DFT results

Ce$_{3}$Sn$_{5}$ [Cmcm] by r²SCAN (remark: the magnetic order is undecided) → net magnetic moment μ 0.43 μB/atom
ordered TbSe$_{0.5}$S$_{0.5}$ [I4$_{1}$/amd] by r²SCAN → modulus of rigidity 44 GPa, Young's modulus 115 GPa
Cu$_{2}$S$_{2}$SeSi [Imm2] by DD-r2SCANH with spin-orbit coupling → theoretical band gap 1.23 eV
CsCu$_{4}$Se$_{3}$ [P4/mmm] by r²SCAN → volume per atom 21.1 Å³ per atom
BaNbS$_{3}$ [Pm$\bar{3}$m] by r²SCAN → modulus of rigidity 46 GPa, Young's modulus 118 GPa
O$_{5}$SbV [C2/c], (110) face by r2SCAN+rVV10 → valence band maximum below the vacuum level 9.17 eV
Mg$_{2}$O$_{3}$Zn [P$\bar{3}$m1] by r²SCAN → net magnetic moment μ 0.00 μB/atom
gamma-CuMoO$_{4}$ [P$\bar{1}$] by r2SCAN+U (remark: the magnetic order is undecided) → net magnetic moment μ 0.00 μB/atom
orthorhombic perovskite GaGdO$_{3}$, (121) face by r²SCAN → surface energy 1.37 J m-2
I$_{3}$LiPb [Cmc2$_{1}$] by HSE06+D3 → highest zone-centre vibrational wavenumber from HSE06, excluding the LO shift 329 cm^-1, HSE06 IR intensity ratio I$_{max}$/ΣI 30 %, HSE06 integrated intensity of the strongest infrared band 237 km/mol per formula unit, total IR intensity per unit volume (HSE06) 4.26 km/mol per Å³, strongest IR-active phonon frequency from the HSE06 hybrid functional 326 cm^-1
Ru$_{2}$TaTi [Fm$\bar{3}$m] by r²SCAN → formation energy per atom -0.61 eV/atom
PdTe$_{2}$ [P$\bar{3}$m1] by r²SCAN → square root of the Fermi-surface average of v_F² 7.92 10⁵ m/s, plasma energy along the a direction 5.87 eV, plasma energy along the b direction 5.87 eV, plasma energy along the c direction 5.38 eV
MoTa [Cmmm] by the bands' velocities (r2SCAN, with PBEsol's spin-orbit correction) → ħω_p (r²SCAN) 7.75 eV
CeBa3Se7 [#44] by HSE06 → theoretical band gap 1.75 eV
perovskite GdMnO$_{3}$, (301) face by r²SCAN → surface energy 1.26 J m-2
KPt2Se3 [R-3m] by Boltzmann equation in the hybrid HSE06 → ratio of coherences' conductivity κ$_{C}$ to total lattice thermal conductivity at room temperature (Boltzmann equation, HSE06) 4.33 %, max/min LTC anisotropy at room temperature (DFT-HSE06 + BTE) 8.27, κ$_{L}$ along the lowest-κ direction at room temperature (HSE06, BTE) 0.45 W/mK, mode-averaged relative phonon linewidth ⟨Γ/ω⟩ (HSE06 + BTE, 300 K) 1.35 %, HSE06 lattice thermal conductivity κ$_{lat}$ at room temperature, averaged over x, y and z 2.61 W/mK
Ca$_{2}$Ni$_{3}$O$_{8}$ [C2/m], temperature: 300 by Boltzmann equation in PET-MAD, on a structure that the potential relaxed and DFT didn't → MLIP-BTE ⟨κ$_{lat}$⟩ at room temperature 15.12 W/mK, κ$_{ph}$ at room temperature along the most thermally conductive direction, from the BTE using a machine learning potential (MLP) 17.73 W/mK, min. principal κ$_{L}$ (300 K, BTE, MLIP) 10.92 W/mK, MLIP-based Boltzmann-transport lattice thermal conductivity anisotropy (highest/lowest direction) at room temperature 1.62, MLIP-BTE average κ$_{lat}$ at room temperature with no isotope scattering 15.39 W/mK, MLIP-predicted mean relative line width of the phonon modes at room temperature from the Peierls-Boltzmann equation 0.80 %
BaCu(AsO4)F [P212121], temperature: 100 by r2SCAN+U → r2SCAN+U BTE 4ph share of heat-carrying phonon scattering at T = 100 K 5.8 %, MFP above which phonons contribute half of κ$_{L}$ at 100 K from the Boltzmann transport equation with r²SCAN+U 77.5 nm
LiPSr [P6$_{3}$/mmc] by r²SCAN → net magnetic moment μ 0.00 μB/atom
CaPtSr [P2$_{1}$/c] by r²SCAN → crystal density 5.90 g/cm3, energy relative to competing phases 47 meV per atom, cohesive energy 3.91 eV/atom, N(E$_{F}$) 0.41 per eV per atom
Ba$_{4}$In$_{2}$Se$_{5}$Te$_{2}$ [P4/mbm] by derived from AMSET without the carriers' screening of phonons (r2SCAN's bands fitted to HSE06's, with spin-orbit coupling), and from the phonons' Boltzmann equation (r2SCAN) → figure of merit zT at 600 K and optimal electron doping, with κ$_{l}$ scaled from its 300 K value 0.276
Pt$_{2}$Se$_{3}$ [C2/m] by r²SCAN → modulus of rigidity 16 GPa, Young's modulus 44 GPa
BaPtSb [P-6m2] by the Boltzmann equation for a metal (r2SCAN, scaled by Ziman's formula, with PBEsol's spin-orbit correction) → r2SCAN Ziman electron-phonon resistivity at 77 K, SOC-corrected where applicable 9.84 uOhm cm
magnetoplumbite-type Al$_{12}$O$_{19}$Sr by the Bethe-Salpeter equation (on r2SCAN's bands) → BSE binding energy of the lowest singlet exciton 0.403 eV, energy spacing from the lowest singlet exciton (S$_{1}$) to the first nondark one 273 meV, E(first bright exciton) − E(S$_{1}$) 318 meV
Ac$_{5}$O$_{12}$Rh$_{2}$ [C2/m] by Boltzmann equation in r2SCAN → relative coherence contribution to the lattice thermal conductivity at room temperature (BTE, r2SCAN) 4.24 %, average phonon broadening relative to mode frequency at room temperature from the BTE with the r2SCAN functional 1.20 %
Sc2MgGa2 [P4/mbm] by r²SCAN → phonon-limited resistivity along the most conductive direction at room temperature 30.18 uOhm cm
BaCuLaTe$_{3}$ [Pnma] by Boltzmann equation in r2SCAN → relative coherence contribution to the lattice thermal conductivity at room temperature (BTE, r2SCAN) 16.78 %, lattice thermal conductivity anisotropy ratio κ$_{max}$/κ$_{min}$ at room temperature (BTE, r2SCAN) 2.21, lattice contribution to the thermal conductivity along the least conducting axis at room temperature, calculated by solving the BTE with the r²SCAN functional 0.65 W/mK, average phonon broadening relative to mode frequency at room temperature from the BTE with the r2SCAN functional 3.93 %, r2SCAN direction-averaged lattice thermal conductivity κ$_{L}$ at room temperature 0.964 W/mK
CaNi(CO3)2 [R-3] by r2SCAN+U → theoretical band gap 3.92 eV
Fe$_{3}$Ni [Cmmm] by r²SCAN → net magnetic moment μ 2.21 μB/atom
LiO$_{3}$Sb [Pnna] by r²SCAN → formation energy per atom -1.85 eV/atom
As$_{3}$Pb$_{4}$ [R$\bar{3}$m] by Ziman's formula (on r2SCAN's electron-phonon coupling, with PBEsol's spin-orbit correction) → relative increase in electron-phonon resistivity with temperature at room temperature in r²SCAN (spin-orbit correction included, if any) 0.343 % per K
Heusler Ni2NbGa [Fm-3m], (311) surface, no spin by r²SCAN → surface energy 2.22 J m-2